First-principles data

SnGe3 (R3m); DFT (PBE); density of states within about 0.2 eV of the Fermi energy 0.080 states/eV per atom
intermetallic NiCu5 (No. 12), (010) facet, 7.5 Å film; DFT (PBE); density of states within about 0.2 eV of the Fermi energy 0.463 states/eV per atom
PtSTe (No. 156), (11-20) facet, 9.6 Å film; RPBE (remark: doubtful); density of states within about 0.2 eV of the Fermi energy 0.317 states/eV per atom
WGeSi (I4mm), (100) surface, 9.8 Å film; DFT (PBEsol); density of states within about 0.2 eV of the Fermi energy 0.572 states/eV per atom